{"compound": "Tl3Al3P3Sb2As", "space_group": "P31m", "method": "HSE06+D3(BJ)", "remark": "doubtful: it includes the strain energy of another functional's geometry", "excess enthalpy over a mechanical mixture of P3m1 TlAlPAs and P3m1 TlAlPSb [meV/atom]": -2.143}